Formula  Space group  System  measured  Theory  Result
In5Bi2Te(211) surface  I4/mcm  -  -  r²SCAN+rVV10  surface energy σ 0.44 J/m2
InAsO3  R3m  -  -  DD-r²SCANH with spin-orbit coupling  difference between the lowest direct and fundamental band gaps (E_dir − E_g) in DD-r2SCANH 0.83 eV
CaIn10O16  R3m  -  -  r2SCAN meta-GGA  formation energy per atom -1.87 eV per atom
Tl2Mn2(SO4)3 langbeinite  -  -  -  r²SCAN+U  computed bandgap 4.39 eV
Ca7Sb3N2  I4/mmm  wavelength: 633, thickness: 10  -  DFT (PBEsol)  ⟨σ_abs⟩/V over the 400–700 nm band for a small sphere in H₂O 5.2 μm² per μm³; ⟨σ_abs⟩/V over the 700–1350 nm band for a small sphere in H₂O 7.9 μm² per μm³; average interband ε_2 from 800 to 2500 nm 7.0
Mn3Co8Si5(210) surface  Pm-3m  -  -  r2SCAN meta-GGA  surface energy σ 2.51 J/m2
Ca2IrPdI  P-6m2  -  -  r2SCAN meta-GGA  density 6.24 g/cm3; cohesive energy E_c 4.20 eV per atom; electronic density of states at the Fermi level N(E_F) 0.288 per eV per atom
CaPdGa  Pnma  -  -  r2SCAN meta-GGA  300 K resistivity of 8-nm-wide square nanowires from r2SCAN, corrected for spin-orbit interaction where applicable 35.4 micro-ohm cm; Drude relaxation time at 300 K (r2SCAN, with any spin-orbit correction) 7.4 fs; Ziman resistivity ρ_e-ph at T = 77 K (r²SCAN plus SOC correction, if any) 7.21 micro-ohm cm; Drude plasma energy at the r2SCAN level, with any correction for the spin-orbit interaction 4.30 eV; phonon-limited TCR at 300 K (r2SCAN, including any SOC correction) 0.347 % per K; electrical resistivity anisotropy ratio (max/min) 2.37
PtS2 (platinum disulfide)  P-3m1  -  -  QSGW  lowest direct quasiparticle bandgap at the QSGW level 1.33 eV
AlF3 (aluminum fluoride)  P4/nmm  -  AlF3 (R-3c): band gap = 11.0 eV (approximate value)  HSE06 hybrid DFT  computed bandgap 10.03 eV
Zn2Ge2AsP3  C2  -  -  r2SCAN meta-GGA  shear modulus 52 GPa; Young's modulus 129 GPa
Mg2CdTe3  Cc  -  -  ensemble Monte Carlo (on r²SCAN's valleys corrected by HSE06)  average electron velocity over the first 50 nm at 100 kV/cm 2.57 10⁷ cm/s; electron drift velocity v_d at E = 100 kV/cm 0.74 10⁷ cm/s
Y3Si2  P4/mbm  -  -  optB86b-vdW  computed bandgap 0.00 eV
Cr2SiB2(041) surface  Cmmm  ISPIN = 1  -  r2SCAN meta-GGA  surface energy σ 2.36 J/m2
CdZn2Se3  Imm2  temperature: 300  -  r²SCAN+rVV10  maximum directional lattice thermal conductivity at 300 K from the Boltzmann transport equation with r2SCAN 8.00 W m-1 K-1; isotropic average of the lattice thermal conductivity tensor at 300 K without isotopic disorder (phonon Boltzmann equation, r2SCAN meta-GGA) 7.39 W m-1 K-1; four-phonon contribution to the total scattering rate of heat-carrying phonons at 300 K (BTE, r2SCAN) 17.8 %; phonon mean free path at 50% cumulative lattice thermal conductivity at 300 K (BTE, r2SCAN) 137.1 nm; lattice thermal conductivity along the a axis at 300 K from the Boltzmann transport equation with r2SCAN 8.00 W m-1 K-1; κ_L along b at 300 K (r2SCAN, phonon BTE) 6.78 W m-1 K-1
LuInO3  P63cm  -  -  HSE06 hybrid DFT  HSE06 BTE lattice thermal conductivity κ_L in the best-conducting direction at 300 K 9.62 W m-1 K-1